First-principles data

| Compound | Case | Method | Remark | Result |
|---|---|---|---|---|
| transformation of surface-bound Ti(NH3)I4 into surface-bound Ti(NH2)(HI)I3 on the nitrogen/titanium-terminated (100) face of TiN | - | harmonic transition-state theory on r2SCAN+rVV10//rev-vdW-DF2 | the same calculation in rev-vdW-DF2 missed its lab check on barriers; further bonds break past the saddle | base-10 logarithm of the forward reaction rate constant in s⁻¹ at 200 °C -10.9; base-10 logarithm of the forward reaction rate constant in s⁻¹ at 300 °C -6.6; base-10 logarithm of the forward reaction rate constant in s⁻¹ at 400 °C -3.6 |
| Pd + Te system (two neutral atoms in free space) | lowest state found, E(AB) − E(A) − E(B) | scalar-relativistic r2SCAN | not checked against measurements | interatomic potential energy U(r) at r = 0.8 Å 662.2 eV; interatomic potential energy U(r) at r = 0.9 Å 416.5 eV; interatomic potential energy U(r) at r = 1 Å 268.2 eV; interatomic potential energy U(r) at r = 1.1 Å 172.8 eV; interatomic potential energy U(r) at r = 1.2 Å 110.2 eV; interatomic potential energy U(r) at r = 1.3 Å 69.76 eV |
| gas-phase dissociative ionization e⁻ + GaMe2(nPr) → GaMe(nPr) + CH3⁺ + 2 e⁻ | - | PBE0-D3(BJ)//ωB97X-D3(BJ) | not checked against measurements | reaction threshold energy from thermochemistry at 0 K 13.12 eV |
| O interstitial in an amorphous Al2O3 stack between TiN(001) electrodes with 5.2 nm⁻² excess O | distance to the outermost electrode plane 2.1 Å, interface 2, sheet density 8.6×10¹³ cm⁻² | PBEsol | one site in one model; the defect moves or rebonds away from this site; includes another atom's leaving its site | defect-to-electrode electron transfer (Bader charge analysis) -1.44; Bader charge on O -1.35 e |
| fluorinated β-Ga2O3(010), with 11.6 F per nm² | ligand transfer F* + AlCl3 → Cl* + AlFCl2, which hands Cl to a top Ga atom (originally bonded to 3 F and 2 O), 1.37 nm² cell | transition-state theory on HSE06-D3(BJ)//r2SCAN+rVV10 | r2SCAN+rVV10 missed its lab check on barriers; a higher saddle may lie on the way; the products lie above the transition state; the surface is metastable, as it has a lower form | log10 of the unimolecular rate constant in s⁻¹ at 150 °C, adsorbed state to transition state 4.4; log10 of the unimolecular rate constant in s⁻¹ at 250 °C, adsorbed state to transition state 6.0; log10 of the unimolecular rate constant in s⁻¹ at 350 °C, adsorbed state to transition state 7.1 |
| substitutional Al at a site 2.1 Å below the Mo(110) surface | - | BEEF-vdW on rescaled rev-vdW-DF2 geometries | the same calculation in rev-vdW-DF2 missed its lab check on pure metals | E_sub (Al replacing Mo, solid Al and Mo as references) -0.46 eV; segregation energy relative to the equivalent site 4.4 Å below the surface (negative if this site is favored) 0.13 eV |
| ferroelectric Pca2_1 Hf0.5Zr0.5O2(001) film sandwiched between W(110) electrodes under short-circuit conditions | 8 cation planes thick, ordered alloy, bcc W strained to fit the film, single domain, polarization counted from cubic fluorite, with Si in place of all the outermost cations at its top interface, polarized toward the top interface | LDA on r2SCAN+rVV10 geometries | not checked against measurements | change in electron barrier height at the top interface relative to the stoichiometric interface -0.59 eV |
| OH-terminated amorphous HfO2 (6.7 OH nm⁻²) | tetrakis(ethylmethylamido)hafnium adsorbed on a full inhibitor layer of butanethiol (bound by BuSH + OH* → C4H9S* + H2O; 3.3 per nm²), cell footprint 1.19 nm², gas pressure set to 10 Pa | transition-state theory on ωB97M-V//r2SCAN+rVV10 | not checked against measurements; one patch of a glass that a learned potential made; with estimated vibrations | log10 θeq of the intact molecule at 250 °C, neglecting reactions -8.0 |
| clean (001) surface of C54-TiSi2 | reaction Hf(NMe2)4 → C8H23HfN4* + H* (by C-H scission; Hf(NMe2)4 = tetrakis(dimethylamido)hafnium) at a full inhibitor layer of butylphosphonic acid (bound by BuPO3H2 → PC4H10O3* + H*; 3.8 per nm²), less one molecule per cell,, 1.57 nm² of surface per supercell | r2SCAN+rVV10 | not checked against measurements; the slab has a lower form | ETS relative to the separated reactants 0.15 eV; activation barrier from the adsorbed state 1.06 eV; ΔE‡ shift of the TS level by the inhibitor (inhibited − uninhibited, best site on each) 2.61 eV; reaction energy with the products still adsorbed, referenced to the separated reactants -0.32 eV |
| gaseous HfF(NMe2)3⁺ | doublet, cation of: tris(dimethylamido)fluorohafnium | ωB97X-D3(BJ) | - | widest N–Hf–N angle 117 degrees |
| clean Cu(111) surface | inhibitor layer of acetic acid (bound by AcOH → C2H3O2* + ½ H2), 1.48 nm² of surface per supercell | rev-vdW-DF2//r2SCAN+rVV10 | r2SCAN+rVV10 missed its lab check on layers' densities and losses | incremental reaction energy per molecule from 4.7 to 5.4 molecules per nm² -0.56 eV; incremental reaction energy per molecule from 5.4 to 6.1 molecules per nm² -0.66 eV; incremental reaction energy per molecule from 6.1 to 6.7 molecules per nm² -0.33 eV; incremental reaction energy per molecule from 6.7 to 7.4 molecules per nm² 0.79 eV |
| low-density amorphous InGaZnO4 (4.75 g/cm³) | O atom (bonded to 1 In and 2 Ga at 1.84 to 2.25 Å), defect-free, melt-quenched sample 3 | HSE06 on r2SCAN geometries | such values missed their lab check; a learned potential made the glass | NQCC C_Q for ¹⁷O 5.46 MHz |
| gaseous Fe(iPrCp)2 | - | PBE0-D3(BJ) | - | permanent electric dipole moment 0.34 D; orbital energy of the HOMO -5.74 eV; theoretical HOMO/LUMO gap, ΔEH-L 5.54 eV; ZPE correction to the electronic energy 892.2 kJ mol⁻¹; S°(298 K) 532 J/(mol K); harmonic wavenumber of the strongest infrared band 3126 cm⁻¹ |
| bare Mo(110) versus 4H-SiC(0001), with one OH on each top Si atom | initial uptake of MoOCl4 with no inhibitor, precursor pressure of 10 Pa | transition-state theory on rev-vdW-DF2//r2SCAN+rVV10 (no better than guessing on published processes) | this method missed its lab check on sticking probabilities; first steps on ideal surfaces, not a film's selectivity; this approach missed its lab check on selectivity; uptake on Mo(110) may be too high; uptake on hydroxylated SiC may be too high | log₁₀(r(Mo(110))/r(hydroxylated SiC)), T = 250 °C 12.1; log₁₀(r(Mo(110))/r(hydroxylated SiC)), T = 400 °C 10.6; log₁₀(r(Mo(110))/r(hydroxylated SiC)), T = 550 °C 9.6 |
| gaseous ZrO2⁺ | doublet, cation of: zirconium dioxide | ωB97X-D3(BJ) | - | center-to-ligand d_min(Zr–O) 1.690 Å; center-to-ligand d_max(Zr–O) 1.901 Å; O–Zr–O angle 100 degrees |
| amorphous Ga-Zn oxide (Ga:Zn = 5:1) | Ga atom (neighbours O at 1.84, 1.87, 1.91, 1.97 and 2.08 Å; nearest metal Ga at 2.89 Å; 4.48 Å from the defect) at an O vacancy (charge +1; the missing O was bonded to 1 Ga and 2 Zn; nearest metals Ga at 1.9 Å, Zn at 2.3 Å, Zn at 2.5 Å, Ga at 3.3 Å and Ga at 3.5 Å) | HSE06 on r2SCAN geometries | not checked against measurements; a learned potential made the glass; this method's Ga and In couplings were 30 to 70% too small in two measured radicals; the isotropic part lacks core polarization; this form is never the stable one in HSE06 | ⁶⁹Ga isotropic hyperfine coupling constant 35.8 MHz; ⁶⁹Ga principal HFCC (smallest in magnitude) 33.8 MHz; ⁶⁹Ga hyperfine principal value (intermediate in magnitude) 34.6 MHz; ⁶⁹Ga hyperfine principal value (largest in magnitude) 39.1 MHz |
| a-InGaZnO (In:Ga:Zn = 1:3:6) | O atom (bonded to 1 Ga and 3 Zn; 3.95 Å from the defect) at an O vacancy holding one H (charge -1; as H on metal; the missing O was bonded to 2 Ga and 2 Zn; nearest metals Ga at 1.3 Å, Zn at 1.8 Å, Zn at 2.0 Å, Zn at 3.1 Å and Ga at 3.6 Å) | r2SCAN | not checked against measurements; a learned potential made the glass; metals trap two of the electrons, and in HSE06 such forms are almost never as stable as charge +1; includes a lasting rearrangement of the glass; without the cell's charged background, about 0.2 eV higher per unit of positive charge; with the core hole its sign may differ | O 1s binding energy shift without final-state effects, relative to the O average in the defect-free film -0.17 eV; O 1s binding energy shift in the initial-state approximation, relative to the same atom without the defect -0.16 eV |
| a-InGaO (In:Ga = 1:2) | O atom (bonded to 3 Ga; 3.03 Å from the defect) at an O vacancy (charge 0; the missing O was bonded to 1 In and 2 Ga; nearest metals Ga at 1.6 Å, Ga at 1.7 Å, In at 2.2 Å, In at 3.3 Å and Ga at 3.5 Å) | HSE06 on r2SCAN geometries | such values missed their lab check; a learned potential made the glass | NQCC C_Q for ¹⁷O 6.12 MHz |
| interstitial O at the Σ7 (321)[-111] symmetric tilt grain boundary in CsCl-type NiAl | 1.09 solute atoms per nm² | r2SCAN + Landauer transport | this method missed its lab check on pure metals' clean boundaries; the solute changed the boundary's structure; may not be converged | RA_doped − RA_clean -0.093 fΩ m²; specific resistance (resistance × area) 0.647 fΩ m²; mean electron reflectance 40.3 %; G/A (Landauer) 0.6230 ×10¹⁵ S/m² |
| wurtzite-type GaN containing Ge at 6.25% of cation sites and charge-balancing cation vacancies at 2.08% of cation sites | no applied stress, one quasirandom Ga44Ge3N48 supercell, single-domain homogeneous reversal by way of the h-BN-type structure | r2SCAN | not checked against measurements | energy barrier for polarization reversal 457.2 meV per formula unit; energy of the switched state referenced to the as-built state, dopants staying on the same sites -0.1 meV per formula unit; switched charge density along c divided by two (Ps) 134.1 μC cm⁻² |
| aqueous conversion of [CuF(OH)(H2O)3] (square pyramidal, doublet) to [CuF(OH)(H2O)4] (octahedral, doublet) | balancing H2O in the liquid state | r2SCAN-D4/SMD//B3LYP-D4 with no outer waters | not checked against measurements | ΔG°(25 °C) 5.9 kJ mol⁻¹ |
| an O vacancy near the interface of amorphous SiO2 on amorphous InGaZnO4 | 3.1 Å into the amorphous InGaZnO4 from interface 2, total charge 0, reaction: the O vacancy + H2 → 2 H on its cations | HISS | one path at one site in one model; an end point may not be fully relaxed; the path dips below its end; not checked against measurements | final-state energy, EFS, with the bare neutral site and H2 in the gas phase as the energy zero 0.09 eV |
| amorphous SiO2 | one He atom, at one cell's bottleneck, in a ring of 9 Si and 9 O atoms, centred 2.63 Å from the nearest atom of the undisturbed glass, closest contact He to O 2.66 Å, at the transition state | r2SCAN+rVV10 | a learned potential made the glass | highest harmonic normal-mode frequency of the gas species with the glass network fixed 240 cm⁻¹; 2nd largest harmonic wavenumber of the guest species with the host immobilized 80 cm⁻¹ |
| gas-phase reaction W(NEtMe)5 → W(NHMe)(NEtMe)4 + C2H4 | - | transition-state theory on ωB97M(2)//PBE0-D3(BJ) | not checked against measurements | log10[k∞(200 °C)/s⁻¹] -13.3; log10[k∞(300 °C)/s⁻¹] -8.6; log10[k∞(400 °C)/s⁻¹] -5.4 |